A Cl atom (in ClH2Si; bonded to Si; accepting 3 H bonds from N) of the adsorbed product of the step N-H* + SiH2Cl2 → N-SiH2Cl* + HCl on AlN (101̄0) face with all top aluminum sites singly occupied by NH₂ and all top nitrogen sites singly occupied by hydrogen (coverage 1.08 × 10¹⁴ cm⁻²) was studied in HSE06 ΔSCF on r2SCAN+rVV10 geometries (remark: not checked against measurements; the product may have lower forms), where its Cl 2p3/2 core-level shift with respect to Si-bound Cl in gaseous SiH₂Cl₂ equals -4.79 eV.

gaseous GaCl2(NMe2) (name: dichloro(dimethylamido)gallium) was studied in ωB97X-D3(BJ), where its net atomic charge of gallium in the Hirshfeld scheme equals 0.54 e, its Hirshfeld partial charge on each chlorine atom equals -0.20 e and its dimethylamido ligand charge (Hirshfeld) equals -0.13 e.

Within HSE06 (partly with r2SCAN force constants) + T-matrix and Boltzmann transport, phosphorus incorporated on the magnesium sublattice (P_Mg) in MgO (magnesium monoxide) in No. 225 (net charge +1 per defect, number density 1 x 10^20/cm^3, scattering by free charge carriers excluded) (remark: the same calculation in r2SCAN missed its lab check on dopants that give free carriers) is found to have a phonon thermal conductivity at 300 K with the defect's mass mismatch but unchanged force constants of 54.0 W/m-K.

Within transition-state theory on rev-vdW-DF2//r2SCAN+rVV10, the reaction MoO2Cl2 → MoO2Cl2* (between the inhibitors) at a full inhibitor layer of butanoic acid (bound by nPrCOOH → C4H7O* + O* + ½ H2; 3.9 per nm²) on bare Mo(110) (1.54 nm² cell, gas at 10 Pa) (remark: not checked against measurements; a lower path may exist; from a constrained structure, not a true saddle; the inhibitors move aside, over an unknown barrier; the top may be a constrained point on the way into the layer; with estimated vibrations) is found to have a log10 of the first-order rate constant for reaction of the adsorbed species, in s⁻¹, at 400 °C of 7.8.

Within DD-PBE0 on HSE06 geometries, a substitutional silver atom (Ag_Si) in c-elemental silicon (charge -2, spin 1/2, about C1 symmetry, nucleus: Si with 4 Si at 2.36 to 2.37 Å, 5.84 Å from the atom with the most spin) (remark: rough, as it's sensitive to the k-mesh; the isotropic part lacks core polarization) is found to have a ²⁹Si isotropic hyperfine coupling constant of -21.0 MHz and an anisotropic ²⁹Si hyperfine constant b (A∥ = a + 2b) of -3.49 MHz.

Within r2SCAN+rVV10, the reaction Si-N + H2 → Si-H + H-N of one molecule with one Si-N bond in hydrogenated silicon nitride glass (SiN:H, H atomic fraction 20%) represented by Si₄₄N₆₂H₂₆ (one scissile bond of 1.78 Å chosen for a low-energy product, 4 N around the attacked Si, 3 Si around the leaving N at 124° and 124° to the scissile bond) (remark: barely checked against measurements; the glass is a bond-switching model; other bonds change too; probably about 0.2 eV too low, to judge by coupled cluster on molecules) is found to have a TS energy (relative to the isolated molecule and bare glass) of 1.27 eV and an E_act with respect to the molecule's most favorable state next to the bond of 1.22 eV.

The zirconium self-interstitial (Zrᵢ) in Zr₃Al in No. 221 was studied in PBEsol + defect scattering theory (remark: not checked against measurements; a host atom left its site as it relaxed), where its residual resistivity increase per at.% of defects, dilute limit equals 61.4 μΩ cm per at.%.

The aluminum–vacancy complex (Al_Ti–V_O) in anatase (titanium(IV) oxide) (charge +2, spin 1/2, about C1 symmetry, nucleus: O with 3 Ti at 1.90 to 2.03 Å, 2.7 Å from the atom with the most spin) was studied in HSE (remark: the defect's images may have set the spin's place; the sign means little, as η is near 1), where its nuclear quadrupole coupling constant of ¹⁷O equals -1.08 MHz and its η_EFG equals 0.97.

aqueous-phase Si–O bond cleavage by H2O in a Si(CH₃)₃-OSiH₃ cluster model of low-k organosilicate glass (adduct-free direct route in pure H₂O, 3 explicit waters in addition to the reactants) was studied in ωB97M-V/SMD//B3LYP-D4 (remark: this method missed its lab check; the change with temperature is unreliable), where its largest free energy barrier at 80 °C measured from the reactants or any preceding minimum equals 157.7 kJ/mol, its common logarithm of the transition-state theory (TST) rate per bond per second in pure water at 80 °C equals -10.5, its largest free energy barrier at 160 °C measured from the reactants or any preceding minimum equals 170.8 kJ/mol and its common logarithm of the transition-state theory (TST) rate per bond per second in pure water at 160 °C equals -7.6.

Within HSE, an O vacancy near the interface of amorphous SiO2 on β-Ga2O3(-201) (1.4 Å into the amorphous SiO2 from interface 1, at a site bonded to 2 Si) (remark: one site in one model; not converged with the cell's size; this method missed its lab check; includes rebonding) is found to have a configuration coordinate displacement ΔQ for the +2/0 transition of 19.3 amu^½ Å.

Chevrel-phase NaMo₆Se₈ (r2SCAN lattice parameters and atomic positions) was studied in r2SCAN + Boltzmann transport with a constant relaxation time (remark: this method missed its lab check on Hall coefficients for a constant mean free path), where its ordinary low-field Hall coefficient RH for B ∥ a at 295 K (negative for electrons) equals 11.6 ×10⁻¹⁰ m³/C, its ordinary weak-field Hall coefficient at 295 K with the field along the c axis (negative for electron-like carriers) equals 7.96 ×10⁻¹⁰ m³/C and its orientation-averaged normal Hall coefficient at 295 K (low field, negative for n-type conduction) equals 10.4 ×10⁻¹⁰ m³/C.

Within rev-vdW-DF2, Al(N(CH3)2)2(iPr-amd) adsorbed on Al/Ni-terminated NiAl(110) (iPr-amd: N,N'-diisopropylacetamidinate) is found to have an adsorption-induced change in zero-point energy of 0.1 eV, a net charge of the adsorbed species by Bader analysis of -0.37 e, a change in work function due to adsorption of one adsorbate per 1.64 nm² of -1.40 eV and a largest harmonic frequency of the adsorbed species of 3118 cm-1.

A Ga atom (bonded to 5 O; 3.77 Å from the defect) at an O vacancy holding one H (charge +1; as H on metal; the missing O was bonded to 3 In and 1 Zn; nearest metals In at 1.9 Å, In at 2.2 Å, In at 2.3 Å, Ga at 3.5 Å and Zn at 3.5 Å) in a-In–Ga–Zn–O with cation ratio In:Ga:Zn = 2:1:1 was studied in LAK on r2SCAN geometries (remark: such values missed their lab check; a learned potential made the glass; includes a lasting rearrangement of the glass), where its NQCC C_Q for Ga-71 equals 18.3 MHz.

Within r²SCAN, an O atom (bonded to 3 In; 3.81 Å from the defect) at an O vacancy (charge 0; the missing O was bonded to 2 In and 1 Ga; nearest metals Ga at 1.7 Å, In at 1.9 Å, In at 2.7 Å, In at 3.5 Å and In at 3.6 Å) in amorphous InGaZnO4 (remark: not checked against measurements; a learned potential made the glass; with the core hole its sign may differ) is found to have an initial-state oxygen 1s core-electron binding energy minus its mean value in the film without defects of -0.55 eV and an initial-state O 1s core-level binding energy shift relative to the same atom in the defect-free structure of -0.13 eV.

Within CCSD(T)//ωB97X-D3(BJ), the gas-phase ion-pair formation e⁻ + PH2(OiPr) → PH2⁻ + OiPr⁺ (rearranged) + e⁻ (remark: not checked against measurements) is found to have a 0 K thermochemical threshold energy of 7.88 eV.

Within r2SCAN+rVV10, the reaction BH3(g) → BH2* + H* (dissociative adsorption; BH2 goes to the Ge atom and H to the Si atom) at the two atoms of one dimer (bare Si and bare Ge) on Si₀.₇₅Ge₀.₂₅ (001) 2x1, clean, fully strained to Si, in-plane strain −1.0% (in-plane supercell area 2.36 nm²) (remark: one random arrangement of the alloy; other bonds change too) is found to have a d(B-Ge) of the new bond, product of 1.98 Å and a d(H-Si) of the new bond, product of 1.50 Å.

the reaction Ru(EtCp)(dmpd)* → Ru(cyclo[C(CHCH3)CHCHCHCH])(dmpd)* + H* on Ru(0001) precovered with 0.6 dmpd per nm² (1.59 nm² cell, dmpd: 2,4-dimethylpentadienyl) was studied in harmonic transition-state theory on RPBE//rev-vdW-DF2 (remark: any barrier to entering the layer is left out; may be too fast, as any rise to the separated fragments isn't counted), where its log10 γ (reaction probability per gas-phase collision with the surface, no blocking by the layer, 300 °C) equals -17.3.

Within r²SCAN, La-doped monoclinic ZrO₂ (P21/c) with La on 6.25% of cation sites and charge-compensating vacancies on 1.56% of O sites (epitaxial constraint: polar phase (001), biaxial strain +1%, orientation of lowest energy for this phase, 1 SQS, Zr₃₀La₂O₆₃) (remark: not checked against measurements) is found to have an average clamped static dielectric constant of 22.0, a zero-frequency out-of-plane permittivity, strain-clamped, with the long axis along the film normal and an in-plane twofold axis of 18.3, a ⟨ε∞⟩ of 4.85, a smallest principal value of εr^S (static) of 18.1, an intermediate principal value of the clamped static dielectric tensor of 23.8 and a highest principal component of the static clamped-strain permittivity of 24.1.

Within r2SCAN+rVV10, the reaction O-H* + Mo(NtBu)2(NMe2)2 → O-Mo(NtBu)2(NMe2)* + HNMe2 (Mo(NtBu)2(NMe2)2 = bis(tert-butylimido)bis(dimethylamido)molybdenum) on Cu2O(100) with 5.6 bridging OH per nm² (a model of copper's native oxide) (1.43 nm² cell) is found to have a H–N separation at the saddle point for the bond that forms of 1.45 Å, a Mo–O separation at the saddle point for the bond that forms of 2.41 Å, an O–H separation at the saddle point for the bond that breaks of 1.09 Å, a Mo–N separation at the saddle point for the bond that breaks of 2.12 Å, a minimum possible magnitude of the transition state's imaginary frequency of 110 cm-1 and a ZPE correction to the transition-state energy, relative to the separated reactants of 0.02 eV.

an isolated system of one neutral calcium atom and one neutral iodine atom (lowest-energy state found, classical scattering from the repulsive branch, I incident on Ca at rest, as a function of laboratory energy) was studied in scalar-relativistic r2SCAN (remark: not checked against measurements), where its Sn(E = 417 eV) equals 774 eV Å², its Sn(E = 1250 eV) equals 1360 eV Å², its Sn(E = 4166 eV) equals 2230 eV Å² and its Sn(E = 12499 eV) equals 3320 eV Å².

Within ωB97M-V/C-PCM//B3LYP-D4, Ge–Si bond oxidation in GeH(OH)₂-SiH₃ (SiGe cluster model) by aqueous H₂O₂ (3 addl. explicit H2O, 1 M etchant, alt. path (not lowest found), stepwise oxidation) (remark: this method missed its lab check; rough, as a constrained structure stands in for a saddle; ωB97M-V's barriers for Ge and SiGe are far above those from measured etch rates) is found to have a largest free energy barrier at 25 °C measured from the reactants or any preceding minimum of 92.7 kJ/mol.

Ni(CO)₃/NiSi₂(111) (Si-terminated) was studied in optB88-vdW//rev-vdW-DF2 (remark: the same calculation in rev-vdW-DF2 missed its lab check), where its E_f (vs. Ni(s), CH₄(g), H₂O(g), H₂(g)) equals 4.81 eV.

Within HSE06-D3(BJ)//r2SCAN+rVV10, TaCl5 adsorbed on amorphous SiO2 with 4.1 OH per nm² (1.45 nm² cell) (remark: not checked against measurements; one patch of a glass that a learned potential made; the slab has a lower form) is found to have a molecular adsorption energy (negative if bound) of -1.23 eV.

Within DD-RSH-CAM, ruthenium incorporated on the yttrium sublattice (Ru_Y) in YAl₃N₄ in No. 8 (chemically ordered alloy) (remark: less sure for a partly filled d or f shell; the carriers may be the host's own; a charge may not be stable) is found to have a (+3/+2) charge transition level above the VBM of 0.39 eV and a (+3/+2) charge transition level below the CBM of 3.88 eV.